First-principles data

| Compound | Space group | Functional | Remark | Formation energy per atom [eV per atom] |
|---|---|---|---|---|
| trigonal NaScSe2 | P3m1, #156 | PET-OMat-S (machine-learned potential) | - | -1.5 |
| Au2InSn | Cm | DFT-r2SCAN | - | -0.1 |
| trigonal WTaCo8Al2 | P3m1, #156 | DFT (LDA) | doubtful: it includes the strain energy of another functional's geometry | -0.2 |
| monoclinic Ta3NbRu2 | C2/m, #12 | r²SCAN+SOC | doubtful: it includes the strain energy of another functional's geometry | -0.3 |
| tetragonal BaCaO2 | P4/mmm, #123 | DFT-r2SCAN | - | -2.8 |
| rhombohedral Sb4Te3 | R-3m, #166 | r²SCAN+D4 | - | -0.1 |
| tetragonal Ti5Co4Pt | P4/mmm, #123 | PET-OMat-S (machine-learned potential) | - | -0.5 |
| orthorhombic PrLuSe3 | Cmcm, #63 | DFT-PBEsol | - | -1.8 |
| hexagonal PdAg3 | P63/mmc, #194 | RPA@r²SCAN | - | -0.1 |
| orthorhombic Fe3In2Si4 | Cmcm, #63 | DFT-PBEsol | - | -0.2 |
| monoclinic C4HAs5 | P21/c, #14 | r²SCAN+D3(BJ) | - | 0.5 |
| Co2B3 | P63/mmc | RPA@r²SCAN | - | 0.0 |